First-principles data

Compound  Symmetry  Case  Method  Remark  Result
B4SbAsP2  Pm  2 + 2 superlattice  MGGAC  -  electron effective mass 0.31 m_e
Hf3Ru2Ir  P4/mmm  -  DFT (r2SCAN)  -  volume 17 Å³/atom
BaCuAs  P63/mmc  -  DFT (PBEsol)  -  formation energy -0.8 eV/atom
Sc2SeSF2  P2_1/m, #11  superlattice, 4/4 stacking  hybrid DFT (HSE06)  -  mean distance from S to its 13 nearest neighbours 2.920 Å; mean distance from Se to its 13 nearest neighbours 2.973 Å
Al3Ga3N3P2As  P1, #1  superlattice, 2/2 stacking  MS-PBEl  -  density of states within about 0.4 eV of the Fermi level 0.027 states/eV per atom
CaNi2GeSi  P4/nmm, #129  -  optB86b-vdW  -  density of states within about 0.4 eV of the Fermi level 0.569 states/eV per atom
VSe2  R3m, #160  -  r²SCAN+D3(BJ)  doubtful: the average over energy may be far from the value at the Fermi level itself, and can even change the other way  density of states within about 0.4 eV of the Fermi level 0.478 states/eV per atom
Ru3AsP  P3m1, #156  superlattice, 1/1 stacking  hybrid DFT (HSE06)  -  density of states within about 0.4 eV of the Fermi level 0.380 states/eV per atom